{"compound": "Sc2PdCu", "space_group": "Fm-3m", "system": "neutral copper vacancy, 32-atom supercell", "method": "MS0", "density of states within about 0.4 eV of the Fermi level [states/eV per atom]": 0.662}
{"compound": "Pt6Cu5As", "space_group": "Immm", "method": "r2SCAN", "density of states within about 0.4 eV of the Fermi level [states/eV per atom]": 0.433}
{"compound": "Ca3AuSn3Ge2", "space_group": "P31m", "method": "r2SCAN+SOC", "density of states within about 0.4 eV of the Fermi level [states/eV per atom]": 0.377}
{"compound": "MnSn2SbO8", "space_group": "Cmmm", "system": "neutral oxygen vacancy (next to 1 Mn, 1 Sb and 1 Sn), 24-atom supercell", "method": "SCAN", "density of states within about 0.4 eV of the Fermi level [states/eV per atom]": 0.034, "spin polarisation near the Fermi level [%]": 99.68, "net spin moment of the cell [μB]": 8, "largest spin moment on one atom [μB]": 3.670}